DFT results

When rhombohedral AgAl4Cu3O8 in R-3m is calculated with DFT-HSE06, the energy of mixing from CuAlO2 and AgAlO2 in the R-3m structure is 11.99 meV/atom.